the transition state of the gas-phase protolysis SiH2FN(CH3)2 + HF → SiHF2N(CH3)2 + H2, singlet path by ωB97X-D3(BJ) => absolute frequency of the imaginary mode 958 1/cm, additional inter-reactant Si–H bond distance 1.79 angstrom, Mayer bond order (MBO) of the additional Si–H bond linking the reactants 0.19, q_Hirshfeld (first reactant fragment) 0.08 e
hafnium(III) nitride (Fm-3m), randomly distributed substitutional F on N sites, 2.9 defects per 100 lattice sites, i.e. 6% of the N sublattice, static lattice, directionally averaged by r2SCAN + Kubo-Greenwood on PBEsol geometries => residual (zero-temperature) resistivity 29.1 μΩ cm, ρ_res/c (c = defect concentration) 10 μΩ cm per % of sites
wurtzite AlN with Mg on 25% of the cation sites and Hf on 25% of the cation sites, with the dopants filling whole columns along c, stress-free, Al24Mg12Hf12N48 cell, single domain by HSE06 (remark: the same calculation in r2SCAN+rVV10 missed its lab check) => piezoelectric coefficient d33 25.6 pm/V, piezoelectric coefficient d31 -8.9 pm/V, piezoelectric coefficient d15 -1.8 pm/V, film piezoelectric modulus d33,f under substrate clamping, along c 14.86 pm/V
In0.5Ga0.5As (110) surface, no adsorbates, etch step *GaBr2 + Br2(g) → *GaBr2-Br + Br (on 1 As), where Br is shared with In (Br2 splitting its Br-Br bond; once the site has reacted with 2 Br2), 1.46 nm^2 surface supercell by r2SCAN+rVV10 (remark: the alloy is an ordered stand-in; the reference surface relaxed to a lower form) => length of the Ga–Br bond formed in the reaction, in the product geometry 2.48 angstrom
β-Si3N4(0001) with 6.0 OH and 6.0 NH per nm², band of the symmetric C-H stretch of CH3 bonded to N (6 modes per cell) at the reacting site after the step O-H* + Hf(NMe2)4 → O-Hf(NMe2)3* + HNMe2, 1.5 nm² cell by r2SCAN+rVV10 (remark: such values missed their lab check in r2SCAN+rVV10; the product may have lower forms) => harmonic vibrational frequency (intensity-weighted average) 2950 1/cm, anharmonic wavenumber estimated from a Morse potential 2820 1/cm, vibrational wavenumber in the harmonic approximation with hydrogen exchanged for deuterium 2118 1/cm
bare θ-TaN(0001), ending in Ta, ordered monolayer of the phosphonic acid C8H19O3P (R-PO(OH)2 → RPO3H* + ½ H2, R = octyl), 3.84 molecules per nm², 2 per cell by rev-vdW-DF2 (remark: this kind of calculation missed its lab check; such changes were mostly too negative; a head's P has sunk onto the metal, so it's no plain phosphonate; a packing that reacted further is lower, so the layer may not last; a proton has passed between the heads, so the equation gives their average form) => work function shift relative to the uncoated surface -2.16 eV
hydroxylated (-111) surface of monoclinic HfO2 with 2.3 terminal OH/nm² and 2.3 bridging OH/nm², band of the antisymmetric Ti-Cl stretch of Cl bonded to Hf and Ti (mixed with the antisymmetric Hf-O stretch of OH bonded to two Hf; one mode per cell) at the reacting site after the step O-H* + TiCl4 → O-TiCl3* + HCl, supercell cross-section 1.3 nm² by rev-vdW-DF2 (remark: the product may have lower forms) => average length of the stretching bonds 2.333 angstrom
HfZrO4 (Pc), La on Zr's site next to W on Hf's site, polar orthorhombic phase, Hf and Zr in alternate (001) planes, charge -2, spin 3/2, about C1 symmetry by r2SCAN on HSE06 geometries => total spin-up minus spin-down population of the Hf atoms 0.06 electrons, total spin-up minus spin-down population of the La atoms 0.01 electrons, total spin-up minus spin-down population of the O atoms 0.69 electrons, total spin-up minus spin-down population of the W atoms 2.08 electrons, total spin-up minus spin-down population of the Zr atoms 0.16 electrons
bare Ta(110), O atom (in C4O4W; bonded to C) of the adsorbed product of the step W(CO)5* → W(CO)4* + CO* (earlier: W(CO)6 dissociates at its bond to CO), coverage 0.81 per nm² by PBEsol ΔSCF on r2SCAN+rVV10 geometries (remark: its lab check passed, but had no case like this; the product may have lower forms; a charge-transfer final state, so the main line may lie higher) => O 1s BE (vs. EF, one-point calibration to experiment) 532.04 eV
clean W(110) surface, band of the symmetric Mo-C stretch of C bonded to Mo and O (one mode per cell) at the reacting site after the step Mo(CO)6 → Mo(CO)5* + CO*, supercell cross-section 1.1 nm² by r2SCAN+rVV10 (remark: such values missed their lab check in r2SCAN+rVV10; the product may have lower forms) => harmonic frequency 410 1/cm
wurtzite gallium mononitride (P6_3mc), In-vacancy pair (In(Ga)–V(Ga)), μ_tot(q = 0) = 3 μB, μ_tot(q = -1) = 2 μB by HISS (remark: the spin is unsure; such barriers missed their lab check, and real ones can be far lower) => Marcus barrier for electron capture in charge state 0 0.84 eV, Marcus hole-capture barrier, q = -1 0.41 eV
cubic diamond (carbon), S at a substitutional site (S(C)), charge +1, spin 1/2, about C3v symmetry, nucleus: C with 4 C at 1.53 to 1.54 Å, 3.82 Å from the atom with the most spin, mean of 3 alike by PBEsol on HSE06 geometries => ¹³C Fermi contact term a 17.5 MHz, dipolar part of the ¹³C hyperfine interaction, (A∥ − A_iso)/2 1.23 MHz, Voronoi atomic spin population ρ 0.011 electrons
Si2CN4 (Aea2), Cu on Si's site, with the pure elements as reservoirs by HSE06 (remark: not checked against measurements) => charge-state -3 formation energy (EF at the VB maximum) 16.31 eV
near-interface indium vacancy at the Al2O3/In0.5Ga0.5As(001) interface with cation termination, 3.3 Å into the In0.5Ga0.5As from interface 2, the lower cation-terminated (001) face of In0.5Ga0.5As against Al2O3, at a site bonded to 4 As by r²SCAN (remark: one site in one model; includes a wider rearrangement of the stack; the defect moves or rebonds away from this site; the same calculation in HSE06 missed its lab check) => effective Hubbard correlation energy U of the defect at charge -1 1.90 eV
borosilicate glass with a 4:15 molar ratio of boron to silicon (model composition Si30B8O72), one CO2 molecule by r2SCAN+rVV10 (remark: not checked against measurements; the glass is a bond-switching model; in some cells a lower site may be missing) => migration barrier from the lowest-energy site to the highest saddle point on the most favorable path through the glass, median across 5 simulation cells 1.27 eV, migration energy Em including zero-point energy (highest point of the easiest path across the glass, relative to the most stable site, 5-cell median) 1.28 eV
fluorinated wurtzite ZnO(10-10), with 11.9 F per nm², surface Zn atom (bonded to 3 F and O, and to Cl of the adsorbate; 1.4 Å below the adsorbate-free surface's top heavy atom) beside intact adsorbed HfCl4, coverage 0.75 per nm² by r2SCAN ΔSCF on r2SCAN+rVV10 geometries (remark: its lab check passed, but had no case like this; the surface is metastable, as it has a lower form; at best metastable, as a reacted form is lower; a bond of the surface opens) => binding energy offset of the zinc 2p3/2 photoemission peak from the substrate's own peak 0.48 eV, initial-state component of the Zn 2p3/2 binding energy shift with respect to the substrate line -0.30 eV, final-state component of the Zn 2p3/2 CLS (referenced to the substrate line) 0.78 eV
bilayer of H-WSeTe (Te-W-Se from the bottom) on H-WSeTe (Se-W-Te from the bottom) sliding from AbA BcB to AbA CaC stacking, site letters run upward through the stack, cations lowercase and anions uppercase by HSE06-D3(BJ) on r2SCAN+rVV10 geometries (remark: not checked against measurements) => change in electrostatic potential difference across the slab (vacuum above minus vacuum below) 55.9 mV, switchable vertical polarization in 2D (half the absolute difference in areal dipole density between the two states) 0.248 pC/m
a-HfAl2O5, reaction Hf-O + H2 → Hf-H + H-O of one molecule with one Hf-O bond, reaction at one typical 2.11 Å bond, where the attacked Hf has 7 O ligands and the departing O binds 2 Al and 1 Hf at 100° and 101° to that bond by r2SCAN on r2SCAN+rVV10 geometries (remark: barely checked against measurements; a learned potential made the glass; other bonds change too; probably about 0.2 eV too low, to judge by coupled cluster on molecules; the search is unsure in glasses with a metal; the attacked bond doesn't fully break) => ETS (vs. free gas + empty glass) 2.66 eV, ΔE‡ relative to the molecule's lowest minimum beside the bond 1.61 eV
zinc-blende cadmium(II) telluride (F-43m), Cd-site K (K(Cd)) by r2SCAN+rVV10 => shortest K–Te bond length, q = 0 3.17 angstrom, off-center distance of the K dopant, charge state 0 1.38 angstrom
gaseous GeCl3I, name: trichloroiodogermane by binary-encounter-Bethe (BEB) theory on G0W0 levels//ωB97X-D3(BJ) (remark: not checked against measurements) => total ionisation cross section σ_ion for 100 eV electrons 16.9 Å², total ionisation cross section σ_ion for 200 eV electrons 12.7 Å², total ionisation cross section σ_ion for 500 eV electrons 7.12 Å², total ionisation cross section σ_ion for 1000 eV electrons 4.23 Å²
In-Ga-Zn oxide (amorphous, 1:1:2 metal atomic ratio), Zn atom (bonded to 4 O; 2.82 Å from the defect) at interstitial H (charge -1; as H on metal; nearest metals Ga at 1.7 Å, Zn at 2.2 Å, In at 2.2 Å, Zn at 2.8 Å and In at 3.1 Å) by HSE06 on r2SCAN geometries (remark: such values missed their lab check; a learned potential made the glass; usually not the lowest form at this charge) => zinc-67 quadrupolar coupling C_Q 13.4 MHz
hafnium(IV) silicate (I4_1/amd), La-Ti pair (La(Hf)–Ti(Hf)), charge +1, spin 1, about C1 symmetry, nucleus: La with 8 O at 2.31 to 2.46 Å, part of the defect, 4.83 Å from the atom with the most spin by DD-PBE0 on HSE06 geometries (remark: the isotropic part lacks core polarization) => A_iso(¹³⁹La) 11.6 MHz, ¹³⁹La dipolar hyperfine term A_dip (A∥ = A_iso + 2A_dip) -3.37 MHz
interstitial Cl in a non-crystalline In-Ga-Zn mixed oxide (In:Ga:Zn = 5:1:6 by moles of metal), at a site where it rests at charge -1 as a chloride ion, with Cl bonded to Zn at 2.42 Å, Ga at 2.63 Å, Zn at 2.79 Å, In at 2.84 Å, Fermi level at the conduction band minimum, against ½Cl2 by HSE06 (relaxed in HSE06) (remark: a learned potential made the glass; not checked against measurements; one site in one model) => formation energy of the defect in the -1 charge state -0.89 eV
ruthenium segregated at the Rh(111)∥TiN(001) coincidence interface, 1 solute per 1.00 nm², 16:11 surface unit cell match, twist angle 4.3°, TiN strain 2.4% and -0.8% by r²SCAN (remark: this method missed its lab check; an idealized interface, with no sites tried inside the TiN; the host has moments that may be an artifact) => Δ(2γ_int) per solute atom in the Rice-Wang model, solute on the TiN fracture surface (negative = embrittling) 2.99 eV, areal change in work of separation caused by the solute (negative if embrittling), solute on the TiN fracture surface 0.48 J/m²
α-cristobalite SiO2(101) with 4.9 single silanols per nm², band of the bend of OH bonded to Si (mixed with the Si-O stretch of OH bonded to Si; motion of the slab's own bonds; the lower in wavenumber of 2 such; 3 modes per cell) at the reacting site after the step O-HfCl3* + glycol → O-HfCl2(OCH2CH2OH)* + HCl (earlier: HfCl4 binds at O-H and loses Cl as HCl), 1.6 nm² cell by rev-vdW-DF2 (remark: not checked against measurements; the product may have lower forms) => IIR per cell (E ⊥ surface) 150 km/mol
hydroxylated anatase TiO2(001), with 4.7 terminal OH per nm², Cl atom (bonded to Hf) of intact adsorbed HfCl4, coverage 0.78 per nm² by HSE06 ΔSCF on r2SCAN+rVV10 geometries (remark: its lab check passed, but had no case like this; the real surface's full reconstruction is left out) => EB(Cl 2p3/2) (adsorbate-free surface E_vac = 0, calibrated to one experimental line) 204.22 eV
monoclinic zirconium(IV) oxide, Sc-Ta pair (Sc(Zr)–Ta(Zr)), +1 charge state, S = 1/2, symmetry close to C1 by DD-PBE0 on HSE06 geometries => total spin-up minus spin-down population of the O atoms 1.04 electrons, total spin-up minus spin-down population of the Sc atoms -0.01 electrons, total spin-up minus spin-down population of the Ta atoms 0.00 electrons, total spin-up minus spin-down population of the Zr atoms -0.03 electrons
In-Ga-Zn oxide (amorphous, 1:4:1 metal atomic ratio), Ga atom (bonded to 5 O; 3.49 Å from the defect) at an O vacancy holding two H (charge 0; as two H on metals; the missing O was bonded to 3 Ga and 1 Zn; nearest metals Ga at 1.7 Å, Ga at 2.0 Å, Ga at 2.4 Å, Zn at 2.7 Å and Ga at 3.5 Å) by r²SCAN (remark: such values missed their lab check; a learned potential made the glass) => gallium-71 quadrupolar coupling C_Q 16.0 MHz, quadrupolar asymmetry 0.76
InAlP2 (P-4m2) with 3.12% of the P sites occupied by Te (6.8×10²⁰ cm⁻³), chemically ordered alloy, periodic neutral impurities, r2SCAN lattice of the undoped host, spin-orbit coupling neglected by r²SCAN (remark: not checked against measurements; the sampled k-points may miss some valleys) => penetration of the Fermi level into the conduction band 0.266 eV
product complex of the gas-phase ligand exchange Nb((CH3)3CN)(N(CH3)2)3 + BCl3 → Nb((CH3)3CN)(N(CH3)2)2Cl + BCl2N(CH3)2, calculated as a singlet by PW6B95-D3(BJ)//ωB97X-D3(BJ) (remark: not checked against measurements) => relative enthalpy at 298 K (vs. separated reactants) -272.8 kJ mol⁻¹
In-Ga-Zn oxide (amorphous, 1:1:4 metal atomic ratio), random atom, no defects by r2SCAN ΔSCF (remark: not checked against measurements; a learned potential made the glass) => Zn 2p BE shift vs. the defect-free film's Zn mean (lowest of 12 sites) -0.55 eV, maximum ΔEB(Zn 2p) over 12 sites, referenced to the mean for Zn in the defect-free film 0.43 eV, site-to-site variation (1σ) in the Zn 2p core-level shift across 12 sites 0.25 eV, Zn 2p XPS binding-energy shift from the element's average in the defect-free film (mean over the 9 sites 4-fold coordinated by O) 0.01 eV, Zn 2p XPS binding-energy shift from the element's average in the defect-free film (mean over the 3 sites 5-fold coordinated by O) -0.02 eV
β-gallium sesquioxide (C2/m), Ti-vacancy pair (Ti(Ga)–V(O)), CN(Ga site) = 6 O at 2.00 Å on average, CN(O site) = 3 Ga at 1.87 Å on average, total moment 1 μ_B in the +2 charge state and 0 μ_B in the +1 charge state, using the metastable structure of the +2 charge state by DD-r2SCAN (remark: one charge is never the lowest (negative U); the pair isn't bound at some charges; the host also self-traps holes; such values missed their lab check) => FWHM at 0 K of the luminescence from hole capture by a centre of charge +1 0.53 eV